First-principles data

* monoclinic calcium thiocyanate (Ca(SCN)₂) (C2/c), N-site O, reservoirs: phases into which the host would decompose: r2SCAN with HSE06 band edges ΔE_f(q = +1) with the Fermi energy at the VBM -0.61 eV, ΔE_f(q = 0) with the Fermi energy at the VBM 1.79 eV, ΔE_f(q = -1) with the Fermi energy at the VBM 3.82 eV, ΔE_f(q = -2) with the Fermi energy at the VBM 7.74 eV, ΔE_f(q = -3) with the Fermi energy at the VBM 12.48 eV
* GeSeS (P21/c), interstitial S: HSE (+/0) defect level above the top of the valence band 0.28 eV, (+/0) defect level below the bottom of the conduction band 2.33 eV
* orthorhombic scandium molybdate, interstitial Sc: r2SCAN with HSE06 band edges (remark: further charges may be stable) (3+/2+) defect level above the top of the valence band 3.38 eV, (3+/2+) defect level below the bottom of the conduction band 1.76 eV, (2+/+) defect level above the top of the valence band 4.36 eV, (2+/+) defect level below the bottom of the conduction band 0.78 eV, (+/0) defect level above the top of the valence band 4.58 eV, (+/0) defect level below the bottom of the conduction band 0.56 eV
* antifluorite beryllium carbide, Be-site Cu, in the growth limit that most favours this defect: r2SCAN with HSE06 band edges ΔE_f(q = 0) with the Fermi energy at the VBM 3.23 eV, ΔE_f(q = -1) with the Fermi energy at the VBM 3.28 eV
* monoclinic ordered Hf₀.₅Ti₀.₅O₂ (P2/c), Hf-site Cr: HSE (remark: further charges may be stable) (2+/+) defect level above the top of the valence band 0.76 eV, (2+/+) defect level below the bottom of the conduction band 4.07 eV, (+/0) defect level above the top of the valence band 1.06 eV, (+/0) defect level below the bottom of the conduction band 3.77 eV, (0/−) defect level above the top of the valence band 1.46 eV, (0/−) defect level below the bottom of the conduction band 3.37 eV
* monoclinic CaTa₂O₂₁P₆ (C2/m), O-site Cl, 4i Wyckoff site with reduced coordinates (0.28, 0, 0.46): r2SCAN with HSE06 band edges (remark: further charges may be stable) zero-phonon energy for hole capture at a centre of charge 0 3.64 eV, relaxation energy for hole capture in charge state 0 0.96 eV, mean phonon energy ħω for hole capture at q = 0 109 meV, Huang–Rhys factor S (lower bound, hole capture, q = 0) 8.8, classical hole capture barrier (q = 0) 1.88 eV, vertical emission energy for radiative hole capture by the 0 state 2.68 eV
* 4H-germanium (10-10) surface, outermost layer Ge, subsurface 2 Ge, from the bulk band edges: r²SCAN EA 4.32 eV; vs experimental value: Ge (Fd-3m): electron affinity = 4.14 eV
* monoclinic Rb₂Bi₂Se₃O₉F₂ (Cm), F vacancy, in the growth limit that most favours this defect: r2SCAN with HSE06 band edges (remark: further charges may be stable) ΔE_f(q = +1) with the Fermi energy at the VBM -1.35 eV, ΔE_f(q = 0) with the Fermi energy at the VBM 1.66 eV, ΔE_f(q = -1) with the Fermi energy at the VBM 4.41 eV
* orthorhombic SrSbF₅ (Pbcm): r²SCAN shortest Sb–F bond length 1.98 angstrom, shortest Sr–F bond length 2.49 angstrom
* Sb6O7(SO4)2 (Ccc2), (100) surface, ending in O over O, S, SbO, O, O, O, Sb, Sb and O, from the bulk band edges: r²SCAN valence band maximum below the vacuum level 8.30 eV
* orthorhombic ordered In₀.₅Al₀.₅N (Pmc2₁), N-site O, site 2b, x/a = 0.5, y/b = 0.37, z/c = 0.15: r2SCAN with HSE06 band edges (+/0) defect level above the top of the valence band 2.48 eV, (+/0) defect level below the bottom of the conduction band 0.03 eV
* tetragonal In₄MgSc₃ (101) surface (I4/mmm), outermost layer a half layer of Mg, subsurface In: r²SCAN change in distance of the outermost Mg atoms from the slab midplane on relaxation -0.09 angstrom
* wolframite-type scandium tantalate (011) surface, outermost layer O, subsurface Sc: r²SCAN surface energy γ 1.36 J/m^2
* laurionite-type lead iodide hydroxide, O-site N, reservoirs: phases into which the host would decompose: r2SCAN with HSE06 band edges ΔE_f(q = +3) with the Fermi energy at the VBM 2.34 eV, ΔE_f(q = +2) with the Fermi energy at the VBM 1.77 eV, ΔE_f(q = +1) with the Fermi energy at the VBM 2.46 eV, ΔE_f(q = 0) with the Fermi energy at the VBM 3.20 eV, ΔE_f(q = -1) with the Fermi energy at the VBM 4.10 eV
* monoclinic LaCN₂Cl (P2₁/m), interstitial N, reservoirs: phases into which the host would decompose: r2SCAN with HSE06 band edges (remark: further charges may be stable) ΔE_f(q = -3) with the Fermi energy at the VBM 12.91 eV
* lacunar spinel Mo₄AlS₈ (F-43m), neutral Al vacancy, under aluminum-rich conditions: r²SCAN defect formation energy 4.28 eV